Calculated properties

Q: What does DFT-r2SCAN give for an In atom (with a share of the trapped electrons; neighbours O at 2.02, 2.20 and 2.24 Å; nearest metal In at 2.77 Å; 2.14 Å from the defect) at an O vacancy holding one H (charge -1; as H on metal; the missing O was bonded to 2 In and 1 Zn; nearest metals In at 2.1 Å, In at 2.1 Å, Zn at 2.2 Å, Zn at 2.7 Å and Zn at 3.6 Å) in amorphous InGaZnO4 of low density (4.75 g/cm³) (remark: a learned potential made the glass; metals trap two of the electrons, and in HSE06 such forms are almost never as stable as charge +1)?
A: The change in s-orbital occupation in the atomic sphere relative to the same atom in the defect-free structure is 0.16.